Relaxed structures from a DFT study of C on Si's site next to C on Si's site in Si3N4 (P63/m)

They can include metastable forms and reference structures, such as a clean host or a free molecule. Learned potentials proposed many of the starting structures, and made any amorphous part.

A periodic cell (C2N96Si70, charge +1, net moment 1 μB), relaxed in HSE06:
168
Lattice="0 -13.1593 0 11.3963 -6.5797 0 -3.7988 6.5797 11.6104" pbc="T T T"
N 8.62 -15.34 0.729
Si 5.384 -14.692 0.737
Si 10.022 -14.322 0.721
N 1.392 -11.176 0.723
N 8.981 -11.2 0.733
Si -0.202 -10.487 0.707
N 0.012 -8.771 0.717
N 4.823 -8.762 0.711
Si 1.601 -8.087 0.715
Si 6.207 -7.729 0.733
N 1.381 -6.362 0.729
N 8.995 -6.372 0.72
N 5.17 -4.606 0.732
Si 3.578 -3.91 0.731
N 3.78 -2.19 0.732
Si 2.394 -1.149 0.741
N 5.233 -12.953 0.761
Si 7.42 -10.516 0.84
Si 9.157 -8.081 0.826
N 0.954 -2.137 0.771
N 7.571 -8.797 0.876
N 10.397 -17.572 2.165
Si 7.824 -15.852 2.184
N 6.226 -15.164 2.183
N 9.986 -13.37 2.181
N 2.41 -13.347 2.18
Si 5.173 -12.049 2.23
Si 9.782 -11.662 2.167
Si 2.238 -11.622 2.17
N 3.849 -10.951 2.185
Si 4.051 -9.229 2.185
N 2.462 -8.521 2.175
N 6.202 -6.771 2.171
Si 9.009 -5.457 2.184
Si 1.338 -5.402 2.179
Si 6.014 -5.049 2.183
N 2.754 -4.408 2.178
N 7.623 -4.409 2.205
N -0.065 -4.346 2.221
Si 0.14 -2.609 2.236
N 6.736 -11.158 2.414
N 9.948 -8.431 2.363
N 8.623 -15.335 3.636
Si 5.381 -14.748 3.638
Si 10.03 -14.329 3.63
N 5.155 -13.029 3.632
N 8.779 -11.304 3.629
N 1.413 -11.165 3.624
C 7.425 -11.174 3.63
Si -0.187 -10.492 3.617
N 0.019 -8.774 3.619
N 4.937 -8.764 3.62
N 7.899 -8.553 3.626
Si 1.603 -8.079 3.62
C 9.231 -7.959 3.625
Si 6.332 -7.698 3.625
N 9.121 -6.456 3.622
N 1.366 -6.355 3.631
N 5.164 -4.607 3.632
Si 3.564 -3.926 3.637
N 3.784 -2.218 3.636
N 1.026 -2.146 3.628
Si 2.435 -1.141 3.629
N 6.737 -11.159 4.847
N -1.448 -1.85 4.889
Si 5.174 -12.051 5.035
N -0.065 -4.345 5.035
Si 0.14 -2.609 5.019
Si 2.239 -11.623 5.079
N 3.85 -10.953 5.066
Si 4.053 -9.23 5.056
N 2.465 -8.52 5.063
N -1.411 -6.79 5.078
N 6.202 -6.771 5.08
Si 9.007 -5.457 5.058
Si 1.337 -5.401 5.083
Si -1.614 -5.082 5.089
Si 6.013 -5.049 5.08
N 2.754 -4.406 5.098
N 7.621 -4.408 5.059
Si 7.822 -2.692 5.089
N 6.223 -2.007 5.096
N 2.411 -0.188 5.078
N -1 2.167 5.066
Si 7.421 -10.517 6.42
N 7.573 -8.797 6.382
Si 9.158 -8.081 6.426
N 8.614 -15.336 6.546
N 5.236 -12.956 6.505
N 1.395 -11.176 6.525
N 8.982 -11.198 6.523
Si -0.199 -10.487 6.52
N 0.013 -8.77 6.514
N 4.83 -8.766 6.527
Si 1.603 -8.084 6.519
Si -1.375 -7.742 6.539
Si 6.21 -7.729 6.516
N 1.383 -6.358 6.533
N 8.99 -6.373 6.52
N 5.165 -4.609 6.533
N 3.777 -2.191 6.546
N 0.954 -2.138 6.485
Si 5.382 -1.536 6.544
Si 2.394 -1.15 6.519
Si 3.575 -3.91 6.551
N 6.591 -10.986 7.89
Si 0.181 -2.663 7.947
N -1.414 -1.978 7.903
Si 5.186 -12.009 7.96
N 3.804 -10.972 7.976
Si 4.008 -9.256 7.978
N 2.431 -8.533 7.978
N -1.412 -6.79 7.987
N 6.192 -6.79 7.972
Si 1.376 -5.421 7.998
Si -1.584 -5.068 7.985
Si 5.999 -5.061 7.984
N -0.004 -4.382 7.968
N 2.776 -4.399 8.019
N 7.59 -4.385 7.986
Si 7.797 -2.67 8.001
N 6.205 -1.976 8.011
N 2.384 -0.209 7.978
Si -2.423 1.158 7.971
Si 2.211 1.517 7.983
N -1.014 2.173 7.97
Si 7.383 -10.49 9.382
N -0.005 -8.772 9.429
N 4.813 -8.759 9.431
N 7.59 -8.776 9.383
Si 1.588 -8.094 9.436
Si -1.391 -7.738 9.445
Si 6.211 -7.737 9.424
N -2.429 -4.612 9.421
N 5.161 -4.621 9.445
N 0.993 -2.168 9.406
Si -2.217 -1.517 9.388
Si 2.402 -1.155 9.431
N -2.394 0.207 9.421
N 5.219 0.208 9.423
N 1.374 1.966 9.434
Si -0.211 2.671 9.429
N 1.414 -6.366 9.456
Si 3.58 -3.909 9.488
N 3.783 -2.194 9.487
Si 5.376 -1.52 9.475
N -2.807 4.416 9.462
Si 5.179 -12.002 10.876
N 3.797 -10.967 10.889
N 6.587 -10.985 10.855
Si 4.006 -9.253 10.887
N 2.42 -8.549 10.89
N -1.417 -6.786 10.894
N 6.189 -6.791 10.881
Si 1.382 -5.424 10.916
Si -1.592 -5.062 10.878
Si 6.013 -5.069 10.881
N 0 -4.389 10.883
N 7.593 -4.383 10.898
Si 0.201 -2.672 10.868
Si 7.778 -2.663 10.919
N -1.378 -1.957 10.857
N 2.393 -0.211 10.888
Si -2.423 1.154 10.878
Si 2.206 1.518 10.89
N -1.022 2.175 10.883
N 2.787 -4.402 10.982
N 6.18 -1.982 10.96

A periodic cell (C2N96Si70), relaxed in HSE06:
168
Lattice="0 -13.1593 0 11.3963 -6.5797 0 -3.7988 6.5797 11.6104" pbc="T T T"
N 8.627 -15.356 0.732
Si 5.415 -14.688 0.736
Si 10.019 -14.321 0.733
N 1.387 -11.183 0.722
N 8.972 -11.232 0.725
Si -0.217 -10.509 0.722
N 0.001 -8.789 0.739
N 4.827 -8.764 0.716
Si 1.595 -8.11 0.729
Si 6.229 -7.739 0.731
N 1.404 -6.387 0.731
N 8.989 -6.408 0.72
N 5.181 -4.601 0.73
Si 3.59 -3.904 0.732
N 1.076 -2.215 0.696
N 3.823 -2.189 0.728
Si 2.432 -1.162 0.714
N 5.252 -12.948 0.761
Si 7.433 -10.503 0.831
N 7.583 -8.8 0.82
Si 9.22 -8.146 0.778
N 10.053 -8.634 2.094
Si 0.174 -2.656 2.135
N 10.385 -17.615 2.185
Si 7.833 -15.876 2.186
N 6.243 -15.165 2.183
N 2.415 -13.356 2.161
N 9.976 -13.362 2.186
Si 5.182 -12.037 2.226
Si 2.235 -11.635 2.167
Si 9.809 -11.628 2.161
N 3.844 -10.956 2.181
Si 4.044 -9.232 2.184
N 2.451 -8.539 2.186
N 6.172 -6.775 2.168
Si 8.995 -5.523 2.201
Si 1.371 -5.436 2.184
Si 6.012 -5.057 2.184
N -0.005 -4.406 2.207
N 2.78 -4.426 2.178
N 7.627 -4.433 2.213
N 6.735 -11.129 2.416
N 8.626 -15.343 3.635
Si 5.377 -14.74 3.623
Si 10.025 -14.322 3.626
N 5.165 -13.02 3.626
N 8.779 -11.275 3.627
N 1.406 -11.171 3.621
C 7.426 -11.146 3.631
Si -0.198 -10.501 3.624
N 0.009 -8.78 3.625
N 4.904 -8.761 3.624
Si 1.597 -8.092 3.632
Si 6.289 -7.689 3.635
N 1.386 -6.371 3.645
N 5.168 -4.596 3.636
Si 3.566 -3.922 3.637
N 1.007 -2.153 3.594
N 3.779 -2.212 3.624
Si 2.408 -1.153 3.612
N 9.075 -6.451 3.706
N 7.81 -8.458 3.817
C 8.919 -7.868 3.987
N 6.734 -11.138 4.854
Si 5.179 -12.04 5.03
N -0.08 -4.327 5.024
Si 0.09 -2.572 4.981
N -1.51 -1.831 4.98
Si 2.233 -11.628 5.074
N 3.843 -10.957 5.063
Si 4.041 -9.234 5.061
N 2.451 -8.533 5.076
N -1.417 -6.778 5.072
N 6.144 -6.759 5.101
Si 1.325 -5.386 5.078
Si 8.993 -5.421 5.111
Si -1.625 -5.064 5.086
Si 5.998 -5.041 5.093
N 2.751 -4.402 5.096
N 7.603 -4.389 5.089
Si 7.811 -2.677 5.084
N 6.216 -1.991 5.08
N 2.394 -0.192 5.063
N -1.005 2.178 5.086
Si 7.412 -10.497 6.439
N 8.613 -15.325 6.532
N 5.226 -12.946 6.497
N 1.39 -11.175 6.524
N 8.972 -11.192 6.526
Si -0.2 -10.478 6.533
N 0.009 -8.761 6.522
N 4.821 -8.771 6.529
N 7.555 -8.787 6.516
Si 1.598 -8.075 6.525
Si 9.135 -8.077 6.518
Si -1.378 -7.731 6.531
Si 6.195 -7.721 6.534
N 1.375 -6.348 6.53
N 5.156 -4.589 6.545
Si 3.565 -3.9 6.55
N 3.764 -2.182 6.531
N 0.927 -2.128 6.469
Si 5.368 -1.525 6.521
Si 2.371 -1.15 6.506
N 8.97 -6.359 6.562
N 6.584 -10.994 7.904
Si 0.182 -2.657 7.947
Si 5.178 -12.006 7.96
N 3.796 -10.97 7.973
Si 4.005 -9.257 7.979
N 2.432 -8.524 7.979
N -1.407 -6.781 7.979
N 6.174 -6.78 7.988
Si 1.371 -5.415 7.997
Si -1.59 -5.061 7.983
Si 5.991 -5.052 7.992
N -0.009 -4.376 7.968
N 2.768 -4.393 8.017
N 7.583 -4.374 7.997
Si 7.793 -2.659 7.983
N -1.41 -1.974 7.957
N 6.204 -1.965 7.969
N 2.371 -0.21 7.968
Si -2.431 1.17 8.003
Si 2.207 1.515 7.981
N -1.015 2.177 7.982
Si 7.375 -10.494 9.396
N 0.005 -8.77 9.432
N 4.819 -8.769 9.43
N 7.588 -8.779 9.423
Si 1.595 -8.09 9.439
Si -1.383 -7.736 9.431
Si 6.211 -7.738 9.434
N -2.434 -4.614 9.423
N 0.998 -2.17 9.408
Si -2.22 -1.52 9.427
Si 5.381 -1.517 9.433
Si 2.406 -1.155 9.425
N -2.395 0.205 9.442
N 5.201 0.21 9.413
N 1.378 1.969 9.434
Si -0.207 2.672 9.438
N -2.788 4.413 9.427
N 1.415 -6.363 9.453
N 5.154 -4.621 9.45
Si 3.578 -3.902 9.486
N 3.785 -2.191 9.454
Si 5.175 -12.028 10.889
N 3.799 -10.976 10.89
N 6.581 -11.002 10.865
Si 4.017 -9.266 10.887
N 2.441 -8.541 10.885
N -1.395 -6.782 10.877
N 6.19 -6.797 10.889
Si 1.388 -5.421 10.914
Si -1.591 -5.062 10.877
Si 6.014 -5.072 10.883
N 0.002 -4.39 10.884
N 7.597 -4.391 10.892
Si 0.21 -2.674 10.874
Si 7.797 -2.665 10.887
N -1.377 -1.975 10.878
N 6.208 -1.976 10.861
N 2.388 -0.214 10.883
Si -2.418 1.152 10.897
Si 2.209 1.513 10.89
N -1.008 2.163 10.888
N 2.786 -4.399 10.975

A periodic cell (C2N96Si70, charge -2), relaxed in HSE06:
168
Lattice="0 -13.1593 0 11.3963 -6.5797 0 -3.7988 6.5797 11.6104" pbc="T T T"
N 8.615 -15.344 0.743
Si 5.383 -14.698 0.72
Si 10.015 -14.319 0.742
N 5.179 -12.976 0.716
N 1.367 -11.19 0.726
N 8.956 -11.186 0.724
Si -0.223 -10.49 0.725
Si 7.355 -10.525 0.733
N 0.012 -8.772 0.736
Si 1.609 -8.092 0.729
Si 9.06 -8.1 0.741
N 1.396 -6.368 0.728
N 9.011 -6.381 0.73
N 5.171 -4.705 0.742
Si 3.618 -3.954 0.73
N 3.795 -2.223 0.718
N 0.978 -2.145 0.727
Si 2.417 -1.171 0.719
N 4.963 -8.78 0.827
N 7.45 -8.793 0.817
C 6.232 -8.254 1.411
N 10.368 -17.563 2.18
Si 7.788 -15.889 2.18
N 6.22 -15.142 2.175
N 2.385 -13.386 2.171
N 9.988 -13.355 2.185
Si 5.146 -12.046 2.176
Si 2.184 -11.664 2.176
Si 9.794 -11.629 2.179
N 6.566 -11.07 2.177
N 3.769 -11.004 2.175
Si 4.009 -9.299 2.177
N 9.942 -8.562 2.18
N 2.445 -8.548 2.177
N 6.252 -7.03 2.176
Si 1.363 -5.411 2.175
Si 8.974 -5.448 2.181
Si 6.004 -5.255 2.177
N 7.569 -4.453 2.181
N -0.018 -4.366 2.176
N 2.774 -4.415 2.174
Si 0.152 -2.638 2.176
C 6.231 -8.254 2.942
N 4.963 -8.779 3.526
N 7.45 -8.792 3.537
N 8.615 -15.341 3.618
Si 5.381 -14.699 3.629
Si 10.016 -14.318 3.628
N 5.18 -12.977 3.635
N 1.367 -11.188 3.624
N 8.955 -11.186 3.634
Si -0.221 -10.489 3.634
Si 7.354 -10.523 3.622
N 0.012 -8.771 3.633
Si 1.609 -8.092 3.625
Si 9.06 -8.099 3.62
N 1.392 -6.369 3.621
N 9.014 -6.38 3.632
N 5.172 -4.707 3.611
Si 3.618 -3.956 3.619
N 3.794 -2.225 3.622
N 0.978 -2.149 3.622
Si 2.415 -1.171 3.624
N 3.829 -10.92 5.045
Si 4.142 -9.187 5.039
N 2.505 -8.514 5.048
Si 5.171 -12.01 5.082
Si 2.236 -11.611 5.069
N 6.588 -11.014 5.092
N -1.412 -6.787 5.078
Si 1.378 -5.417 5.074
Si 8.935 -5.434 5.086
Si -1.599 -5.062 5.083
Si 6.024 -5.124 5.103
N -0.011 -4.384 5.072
N 2.783 -4.41 5.075
N 7.599 -4.353 5.081
Si 0.162 -2.661 5.065
Si 7.812 -2.665 5.083
N -1.452 -2.005 5.056
N 6.226 -1.957 5.081
N 2.402 -0.188 5.052
N -1.03 2.171 5.08
N 6.305 -6.719 5.208
N 8.624 -15.318 6.539
N 5.202 -12.955 6.533
N 1.392 -11.17 6.517
N 8.969 -11.2 6.537
Si -0.202 -10.488 6.521
Si 7.387 -10.478 6.542
N 0.029 -8.768 6.512
N 4.863 -8.753 6.539
Si 1.632 -8.098 6.508
Si 9.179 -8.1 6.542
Si -1.361 -7.732 6.533
Si 6.256 -7.682 6.509
N 1.405 -6.375 6.52
N 9.055 -6.374 6.545
N 5.178 -4.55 6.547
Si 3.593 -3.898 6.528
N 0.987 -2.159 6.505
N 3.778 -2.181 6.509
Si 5.376 -1.524 6.532
Si 2.4 -1.138 6.508
N 7.61 -8.784 6.567
N 2.377 -0.2 7.933
Si 5.184 -12.008 7.988
N 3.81 -10.965 7.978
N 6.59 -10.989 7.993
Si 4.038 -9.25 7.972
N 2.45 -8.53 7.973
N -1.405 -6.779 7.984
N 6.209 -6.788 8.03
Si 1.381 -5.427 7.975
Si -1.585 -5.054 7.986
Si 6.009 -5.073 7.973
N 0.005 -4.384 7.978
N 2.777 -4.409 7.974
N 7.606 -4.384 7.99
Si 0.228 -2.665 7.99
Si 7.804 -2.668 7.984
N -1.359 -1.969 7.993
N 6.224 -1.963 7.982
Si -2.409 1.156 7.985
Si 2.212 1.518 7.988
N -1.016 2.194 7.979
Si 7.389 -10.489 9.45
N -0.013 -8.753 9.429
N 4.833 -8.753 9.439
Si 1.59 -8.102 9.422
Si -1.392 -7.718 9.442
N 1.396 -6.375 9.426
N -2.41 -4.604 9.444
N 5.171 -4.62 9.433
Si 3.591 -3.903 9.423
N 1.059 -2.176 9.42
N 3.802 -2.204 9.401
Si 5.37 -1.522 9.434
N -2.374 0.207 9.442
N 5.244 0.203 9.429
N 1.384 2.043 9.415
Si -0.201 2.687 9.429
N 7.628 -8.775 9.477
Si 6.237 -7.734 9.451
Si -2.169 -1.52 9.457
Si 2.447 -1.1 9.452
N -2.813 4.436 9.453
N 2.49 -0.14 10.754
N 6.568 -10.995 10.891
N 3.798 -10.936 10.894
Si 4.015 -9.249 10.885
N 2.43 -8.534 10.878
N -1.393 -6.766 10.893
N 6.188 -6.788 10.909
Si 1.374 -5.43 10.881
Si 5.998 -5.065 10.882
Si -1.561 -5.029 10.895
N 2.789 -4.437 10.874
N 7.589 -4.382 10.89
N 0.031 -4.341 10.914
Si 7.759 -2.659 10.898
Si 0.342 -2.606 10.924
N 6.145 -2.004 10.914
N -1.295 -1.939 10.918
Si 5.133 1.144 10.887
Si -2.417 1.164 10.885
Si 2.223 1.457 10.86
N -1.015 2.179 10.882

A periodic cell (C2N96Si70, charge +1, net moment 1 μB), relaxed in DD-r2SCAN (24.8% exact exchange):
168
Lattice="0 -13.1054 0 11.3496 -6.5527 0 -3.7832 6.5527 11.5686" pbc="T T T"
N 8.586 -15.281 0.727
Si 5.365 -14.632 0.735
Si 9.983 -14.267 0.719
N 8.949 -11.157 0.731
N 1.391 -11.134 0.721
Si -0.195 -10.447 0.705
N 0.015 -8.738 0.715
N 4.805 -8.73 0.709
Si 1.597 -8.054 0.713
Si 6.184 -7.702 0.73
N 1.379 -6.337 0.727
N 8.962 -6.347 0.718
N 5.154 -4.592 0.73
Si 3.57 -3.897 0.728
N 3.768 -2.184 0.73
Si 2.387 -1.15 0.738
N 5.215 -12.9 0.759
Si 7.397 -10.474 0.835
Si 9.123 -8.049 0.821
N 0.953 -2.134 0.768
N 7.544 -8.762 0.871
N 10.36 -17.501 2.158
Si 7.793 -15.789 2.177
N 6.202 -15.103 2.175
N 2.404 -13.298 2.173
N 9.947 -13.319 2.174
Si 5.156 -12.001 2.222
Si 2.232 -11.581 2.163
Si 9.746 -11.618 2.159
N 3.836 -10.911 2.177
Si 4.034 -9.195 2.176
N 2.453 -8.489 2.168
N 6.179 -6.749 2.163
Si 1.338 -5.382 2.172
Si 8.977 -5.436 2.176
Si 5.994 -5.034 2.175
N 2.749 -4.39 2.171
N 7.595 -4.394 2.196
N -0.06 -4.332 2.212
Si 0.143 -2.603 2.227
N 6.713 -11.112 2.404
N 9.91 -8.402 2.351
N 8.589 -15.277 3.623
Si 5.362 -14.687 3.625
Si 9.99 -14.275 3.617
N 5.139 -12.975 3.62
N 8.751 -11.257 3.616
N 1.412 -11.124 3.612
C 7.4 -11.128 3.617
Si -0.181 -10.452 3.604
N 0.022 -8.74 3.606
N 4.916 -8.734 3.608
N 7.865 -8.52 3.614
Si 1.599 -8.046 3.608
C 9.198 -7.93 3.612
Si 6.301 -7.67 3.612
N 9.088 -6.429 3.609
N 1.365 -6.33 3.618
N 5.148 -4.593 3.619
Si 3.556 -3.913 3.625
N 3.772 -2.211 3.623
N 1.023 -2.142 3.615
Si 2.426 -1.142 3.617
N 6.714 -11.112 4.832
N -1.439 -1.848 4.875
Si 5.158 -12.002 5.018
N 3.837 -10.912 5.048
Si 4.037 -9.196 5.04
N 2.456 -8.488 5.045
Si 8.976 -5.435 5.041
N 7.593 -4.393 5.041
N -0.06 -4.332 5.018
Si 0.143 -2.602 5.002
N -0.991 2.157 5.049
Si 2.233 -11.581 5.061
N -1.403 -6.767 5.06
N 6.18 -6.749 5.062
Si 1.338 -5.38 5.065
Si -1.603 -5.065 5.072
Si 5.992 -5.034 5.063
N 2.748 -4.389 5.079
Si 7.791 -2.683 5.071
N 6.199 -2 5.077
N 2.405 -0.193 5.06
Si 7.397 -10.475 6.399
N 7.546 -8.763 6.362
Si 9.123 -8.048 6.405
N 8.58 -15.278 6.523
N 5.218 -12.904 6.482
N 8.951 -11.155 6.5
N 1.394 -11.135 6.502
Si -0.193 -10.447 6.498
N 0.016 -8.737 6.491
N 4.812 -8.735 6.504
Si 1.599 -8.052 6.497
Si -1.368 -7.715 6.515
Si 6.186 -7.702 6.493
N 1.381 -6.333 6.51
N 8.957 -6.348 6.498
N 5.149 -4.594 6.51
Si 3.566 -3.897 6.527
N 3.766 -2.185 6.523
N 0.954 -2.134 6.462
Si 5.363 -1.53 6.521
Si 2.387 -1.15 6.497
Si 5.17 -11.961 7.932
N 3.792 -10.93 7.948
N 6.569 -10.942 7.863
Si 3.992 -9.22 7.95
N 2.423 -8.5 7.949
N 6.171 -6.767 7.944
N -0.001 -4.367 7.94
Si 0.182 -2.655 7.92
N -1.406 -1.972 7.876
N 2.378 -0.213 7.95
Si -2.408 1.152 7.943
N -1.005 2.162 7.942
N -1.403 -6.767 7.958
Si 1.376 -5.399 7.97
Si -1.574 -5.052 7.956
Si 5.979 -5.046 7.956
N 2.77 -4.383 7.99
N 7.562 -4.37 7.957
Si 7.766 -2.662 7.972
N 6.182 -1.97 7.982
Si 2.207 1.505 7.955
Si 7.359 -10.45 9.35
N -0.001 -8.738 9.396
N 4.795 -8.728 9.398
N 7.563 -8.743 9.351
Si 1.584 -8.061 9.402
Si -1.383 -7.711 9.411
Si 6.188 -7.71 9.391
N 1.411 -6.34 9.422
N -2.414 -4.597 9.387
N 5.145 -4.606 9.411
N 0.991 -2.163 9.373
Si -2.205 -1.511 9.356
Si 5.357 -1.514 9.441
Si 2.395 -1.155 9.398
N -2.38 0.205 9.387
N 5.201 0.207 9.39
N 1.374 1.954 9.401
Si -0.204 2.657 9.396
N -2.793 4.393 9.428
Si 3.571 -3.896 9.454
N 3.772 -2.188 9.452
Si 5.163 -11.954 10.838
N 6.565 -10.942 10.817
Si 3.991 -9.217 10.848
N 6.167 -6.768 10.843
Si 5.992 -5.053 10.842
Si -1.581 -5.046 10.839
N 0.003 -4.374 10.844
Si 0.201 -2.664 10.829
N -1.371 -1.951 10.819
N 2.387 -0.215 10.85
Si -2.407 1.149 10.839
N -1.012 2.164 10.844
N 3.785 -10.925 10.85
N 2.412 -8.516 10.852
N -1.407 -6.763 10.855
Si 1.382 -5.403 10.877
N 2.781 -4.385 10.942
N 7.566 -4.368 10.859
Si 7.748 -2.655 10.879
N 6.158 -1.976 10.92
Si 2.202 1.507 10.851

A periodic cell (C2N96Si70), relaxed in DD-r2SCAN (24.8% exact exchange):
168
Lattice="0 -13.1054 0 11.3496 -6.5527 0 -3.7832 6.5527 11.5686" pbc="T T T"
N 8.592 -15.296 0.73
Si 5.394 -14.626 0.733
Si 9.979 -14.266 0.73
N 8.94 -11.186 0.723
N 1.385 -11.14 0.72
Si -0.211 -10.468 0.72
N 0.003 -8.754 0.737
N 4.807 -8.73 0.714
Si 1.59 -8.075 0.727
Si 6.204 -7.71 0.728
N 1.401 -6.36 0.729
N 8.953 -6.379 0.716
N 5.164 -4.585 0.728
Si 3.58 -3.89 0.729
N 1.073 -2.209 0.693
N 3.811 -2.181 0.725
Si 2.423 -1.161 0.712
N 5.232 -12.893 0.758
Si 7.408 -10.459 0.827
N 7.554 -8.764 0.814
Si 9.184 -8.109 0.775
N 10.017 -8.594 2.082
Si 0.175 -2.645 2.129
N 10.347 -17.542 2.178
Si 7.8 -15.812 2.178
N 6.218 -15.102 2.175
N 2.408 -13.305 2.154
N 9.937 -13.31 2.178
Si 5.164 -11.987 2.218
Si 2.228 -11.591 2.159
Si 9.771 -11.584 2.153
N 3.831 -10.913 2.173
Si 4.028 -9.196 2.176
N 2.441 -8.504 2.179
N 6.149 -6.751 2.161
Si 8.962 -5.5 2.193
Si 1.369 -5.412 2.176
Si 5.99 -5.04 2.176
N -0.003 -4.389 2.199
N 2.773 -4.406 2.17
N 7.597 -4.416 2.205
N 6.71 -11.081 2.406
N 8.591 -15.283 3.622
Si 5.357 -14.677 3.611
Si 9.984 -14.266 3.613
N 5.147 -12.964 3.613
N 8.749 -11.227 3.614
N 1.404 -11.128 3.608
C 7.401 -11.098 3.618
Si -0.193 -10.46 3.611
N 0.011 -8.745 3.613
N 4.884 -8.729 3.611
Si 1.592 -8.058 3.619
Si 6.263 -7.662 3.621
N 1.383 -6.343 3.632
N 5.151 -4.58 3.623
Si 3.557 -3.907 3.623
N 3.767 -2.204 3.612
N 1.005 -2.148 3.582
Si 2.4 -1.152 3.599
N 9.038 -6.424 3.693
N 7.779 -8.427 3.796
C 8.881 -7.838 3.972
N 6.71 -11.09 4.839
Si 5.162 -11.99 5.012
N 3.829 -10.913 5.045
Si 4.024 -9.198 5.043
N -0.076 -4.311 5.007
Si 0.092 -2.565 4.964
N -1.502 -1.826 4.964
N 2.387 -0.195 5.045
Si 2.226 -11.585 5.056
N 2.442 -8.498 5.058
N -1.41 -6.753 5.054
N 6.122 -6.735 5.082
Si 1.325 -5.363 5.059
Si 8.96 -5.399 5.093
Si -1.615 -5.045 5.069
Si 5.976 -5.025 5.075
N 2.744 -4.383 5.077
N 7.574 -4.372 5.07
Si 7.779 -2.667 5.066
N 6.191 -1.983 5.062
N -0.997 2.169 5.068
Si 7.387 -10.453 6.417
N 0.925 -2.122 6.447
N 8.578 -15.265 6.509
N 5.207 -12.892 6.474
N 1.389 -11.132 6.501
N 8.939 -11.147 6.503
Si -0.194 -10.437 6.51
N 7.527 -8.751 6.492
N 0.011 -8.726 6.498
N 4.802 -8.737 6.506
Si 1.593 -8.041 6.501
Si 9.1 -8.042 6.496
Si -1.372 -7.702 6.507
Si 6.171 -7.693 6.51
N 1.372 -6.322 6.507
N 8.936 -6.332 6.539
N 5.14 -4.573 6.521
Si 3.556 -3.885 6.526
N 3.751 -2.174 6.507
Si 5.348 -1.517 6.498
Si 2.363 -1.148 6.483
Si 5.161 -11.956 7.931
N 3.783 -10.926 7.944
N 6.562 -10.947 7.876
N -1.399 -6.757 7.95
N -0.007 -4.359 7.939
Si 0.181 -2.647 7.919
N -1.404 -1.966 7.929
N 6.18 -1.957 7.941
N 2.364 -0.212 7.94
Si 3.988 -9.22 7.951
N 2.423 -8.49 7.95
N 6.151 -6.755 7.96
Si 1.369 -5.392 7.968
Si -1.58 -5.044 7.955
Si 5.97 -5.035 7.964
N 2.761 -4.374 7.988
N 7.554 -4.358 7.968
Si 7.762 -2.649 7.955
Si -2.417 1.166 7.974
Si 2.201 1.505 7.952
N -1.007 2.169 7.954
Si 7.35 -10.452 9.363
N 0.007 -8.735 9.398
N 4.8 -8.735 9.397
N 7.559 -8.744 9.39
Si 1.59 -8.055 9.405
Si -1.376 -7.707 9.397
Si 6.187 -7.709 9.4
N 1.411 -6.335 9.419
N -2.419 -4.597 9.389
N 5.138 -4.604 9.416
N 0.994 -2.163 9.374
N 3.772 -2.183 9.42
Si -2.209 -1.513 9.394
Si 5.361 -1.509 9.4
Si 2.397 -1.153 9.392
N -2.383 0.205 9.408
N 5.182 0.211 9.379
N 1.377 1.959 9.4
Si -0.201 2.66 9.404
N -2.775 4.392 9.393
Si 3.568 -3.888 9.452
Si 5.157 -11.977 10.85
N 6.559 -10.957 10.826
Si 4 -9.228 10.848
N 2.431 -8.506 10.846
N -1.387 -6.757 10.838
N 6.167 -6.773 10.85
Si 5.992 -5.054 10.844
Si -1.581 -5.045 10.838
N 0.005 -4.373 10.845
Si 0.209 -2.664 10.835
Si 7.765 -2.655 10.848
N -1.371 -1.966 10.839
N 6.184 -1.967 10.822
N 2.38 -0.216 10.844
N -1 2.155 10.849
N 3.786 -10.932 10.85
Si 1.387 -5.398 10.875
N 2.779 -4.381 10.935
N 7.568 -4.374 10.852
Si -2.404 1.149 10.857
Si 2.203 1.503 10.851
